r2SCAN+U run on Li2CaUF8 in I-4 finished: mean Bader atomic volume of lithium = 3.1 Å3, mean Bader atomic volume of calcium = 11.2 Å3, mean Bader atomic volume of uranium = 15.6 Å3, mean Bader atomic volume of fluorine = 14.6 Å3
r²SCAN run on Rb2ZrF6 in P-3m1 finished: mean Bader atomic volume of rubidium = 24.8 Å3, mean Bader atomic volume of zirconium = 9.8 Å3, mean Bader atomic volume of fluorine = 15.9 Å3
r2SCAN+rVV10 run on C6H12O4·H2O in C2 finished: mean Bader atomic volume of carbon = 6.8 Å3, mean Bader atomic volume of hydrogen = 4.5 Å3, mean Bader atomic volume of oxygen = 15.9 Å3
r²SCAN run on monoclinic BiAg5S6 in C2/m finished: mean Bader atomic volume of silver = 18.0 Å3, mean Bader atomic volume of bismuth = 21.2 Å3, mean Bader atomic volume of sulfur = 22.1 Å3
r2SCAN+U run on A-site-ordered perovskite Mn4Cu3PrO12 finished: mean Bader atomic volume of praseodymium = 14.3 Å3, mean Bader atomic volume of copper = 9.4 Å3, mean Bader atomic volume of manganese = 6.8 Å3, mean Bader atomic volume of oxygen = 10.5 Å3
r2SCAN+rVV10 run on tetragonal Cs2PoBr2Cl4 in I4/mmm finished: mean Bader atomic volume of cesium = 37.8 Å3, mean Bader atomic volume of polonium = 18.9 Å3, mean Bader atomic volume of bromine = 37.5 Å3, mean Bader atomic volume of chlorine = 32.9 Å3
r²SCAN run on orthorhombic InRh6Mg5 in Immm finished: mean Bader atomic volume of magnesium = 5.2 Å3, mean Bader atomic volume of rhodium = 23.2 Å3, mean Bader atomic volume of indium = 15.4 Å3
r²SCAN run on cubic AlGaCuNi in F-43m finished: mean Bader atomic volume of nickel = 15.5 Å3, mean Bader atomic volume of copper = 14.0 Å3, mean Bader atomic volume of gallium = 13.1 Å3, mean Bader atomic volume of aluminum = 6.7 Å3
r2SCAN+rVV10 run on monoclinic GdTl3S3 in P21/m finished: mean Bader atomic volume of thallium = 33.7 Å3, mean Bader atomic volume of gadolinium = 16.6 Å3, mean Bader atomic volume of sulfur = 27.9 Å3
r2SCAN+rVV10 run on C9H8F7NSi in P-1 finished: mean Bader atomic volume of nitrogen = 11.8 Å3, mean Bader atomic volume of hydrogen = 6.5 Å3, mean Bader atomic volume of silicon = 3.6 Å3, mean Bader atomic volume of carbon = 9.0 Å3, mean Bader atomic volume of fluorine = 15.4 Å3
r²SCAN run on monoclinic Bi2ZnPd8 in C2/m finished: mean Bader atomic volume of palladium = 16.8 Å3, mean Bader atomic volume of zinc = 11.7 Å3, mean Bader atomic volume of bismuth = 19.7 Å3
r²SCAN run on BaAu5Ga2 in Pnma finished: mean Bader atomic volume of barium = 24.7 Å3, mean Bader atomic volume of gold = 22.8 Å3, mean Bader atomic volume of gallium = 13.5 Å3
r2SCAN+rVV10 run on orthorhombic Ac2NI2Cl in Ibam finished: mean Bader atomic volume of actinium = 25.2 Å3, mean Bader atomic volume of nitrogen = 17.0 Å3, mean Bader atomic volume of iodine = 44.8 Å3, mean Bader atomic volume of chlorine = 25.3 Å3
r2SCAN+rVV10 run on LiTlAl2Br8 in P-3 finished: mean Bader atomic volume of lithium = 3.9 Å3, mean Bader atomic volume of thallium = 34.4 Å3, mean Bader atomic volume of aluminum = 5.3 Å3, mean Bader atomic volume of bromine = 37.8 Å3
r2SCAN+rVV10 run on Na3Sc3TeSe8 in R-3m finished: mean Bader atomic volume of sodium = 9.4 Å3, mean Bader atomic volume of scandium = 10.8 Å3, mean Bader atomic volume of tellurium = 21.4 Å3, mean Bader atomic volume of selenium = 35.3 Å3
r²SCAN run on tetragonal SnGeSi2 in I-42d finished: mean Bader atomic volume of tin = 27.8 Å3, mean Bader atomic volume of germanium = 23.7 Å3, mean Bader atomic volume of silicon = 22.4 Å3
r²SCAN run on monoclinic Au5Zr in C2/m finished: mean Bader atomic volume of zirconium = 12.8 Å3, mean Bader atomic volume of gold = 19.3 Å3
r²SCAN run on orthorhombic Ga2In2Y5 in Cmce finished: mean Bader atomic volume of yttrium = 18.6 Å3, mean Bader atomic volume of indium = 41.0 Å3, mean Bader atomic volume of gallium = 33.1 Å3
r2SCAN+rVV10 run on monoclinic SrNaRbCl4 in P21/m finished: mean Bader atomic volume of rubidium = 27.9 Å3, mean Bader atomic volume of sodium = 9.9 Å3, mean Bader atomic volume of strontium = 19.3 Å3, mean Bader atomic volume of chlorine = 36.0 Å3
r²SCAN run on Y3Sc2Ga3O12 in Ia-3d finished: mean Bader atomic volume of yttrium = 12.2 Å3, mean Bader atomic volume of scandium = 8.2 Å3, mean Bader atomic volume of gallium = 8.8 Å3, mean Bader atomic volume of oxygen = 13.7 Å3
r²SCAN run on trigonal Pt2Ba5O9 in P321 finished: mean Bader atomic volume of barium = 23.8 Å3, mean Bader atomic volume of platinum = 12.3 Å3, mean Bader atomic volume of oxygen = 13.8 Å3
r²SCAN run on tetragonal Cu2GdGe2 in I4/mmm finished: mean Bader atomic volume of gadolinium = 17.7 Å3, mean Bader atomic volume of copper = 14.1 Å3, mean Bader atomic volume of germanium = 19.3 Å3
r²SCAN run on orthorhombic Au14CuSb in Amm2 finished: mean Bader atomic volume of copper = 12.2 Å3, mean Bader atomic volume of gold = 18.0 Å3, mean Bader atomic volume of antimony = 18.3 Å3
r2SCAN+rVV10 run on rhombohedral BiCsSeS in R3m finished: mean Bader atomic volume of cesium = 36.7 Å3, mean Bader atomic volume of bismuth = 23.4 Å3, mean Bader atomic volume of selenium = 35.5 Å3, mean Bader atomic volume of sulfur = 31.6 Å3